GGA-PBEsol predicts that HfN5Nb2Zr2 (I4mm, No. 107) (at 5 gigapascals) has a computed E_gap of 0.00 eV.